transition-state theory on optB88-vdW//r2SCAN+rVV10 (no better than guessing on published processes) gives the initial uptake of bis(2,4-dimethylpentadienyl)ruthenium after the inhibitor aniline (100 Pa; a full layer wherever it stays) on uncovered Ru(0001) compared with a SiOCH surrogate, methylated amorphous SiO2 carrying 2.8 Si-bound CH3 and 1.4 OH per nm² (precursor partial pressure 10 Pa) (remark: r2SCAN+rVV10 missed its lab check on sticking probabilities; first steps on ideal surfaces, not a film's selectivity; one patch of a glass that a learned potential made; the slab may have a lower form; this approach missed its lab check on selectivity; uptake on Ru(0001) may be too high; uptake on SiOCH is rough) a log10 of the ratio of the uptake rate on Ru(0001) to that on SiOCH at 150 °C of 2.6, a log10 of the ratio of the uptake rate on Ru(0001) to that on SiOCH at 250 °C of 1.6 and a log10 of the ratio of the uptake rate on Ru(0001) to that on SiOCH at 350 °C of 1.0.